Computed values

r2SCAN gives an O atom (of a hydroxyl; neighbours In at 2.12 Å (which has 5 O), Zn at 2.17 Å (5 O), In at 2.37 Å (6 O); H at 0.973 Å; 0.97 Å from the defect) at interstitial H (charge +1; as a hydroxyl; nearest metals Ga at 2.6 Å, Zn at 2.7 Å, In at 2.7 Å, In at 3.0 Å and In at 3.0 Å) in amorphous InGaZnO4 cooled from the melt at 270 K/ps (remark: such values missed their lab check; a learned potential made the glass; includes a lasting rearrangement of the glass) a ¹⁷O quadrupole coupling C_Q (eQV_zz/h) of -5.48 MHz and an asymmetry parameter η of the electric field gradient tensor of 0.55.